Calculated properties

Na₂Se₅Si₂ (space group Cmcm, no. 63), neutral H at an interstitial site, supercell size: 36 atoms by DFT-PBEsol → largest host-atom relaxation distance 0.183 Å
layered LiCoO2 (space group R-3m), neutral H interstitial, under +2% of biaxial strain in the (0001) plane, 28-atom cell by DFT-PBE → largest host-atom relaxation distance 0.405 Å
CoMnNi₃Pt₃ (space group P4̄m2, no. 115), neutral C at an interstitial site, supercell size: 32 atoms by DFT (LDA) → largest host-atom relaxation distance 0.132 Å
Cu₃ScSe₃ (space group R3̄, no. 148), neutral Se self-interstitial, supercell size: 28 atoms by DFT-PBEsol → largest host-atom relaxation distance 1.412 Å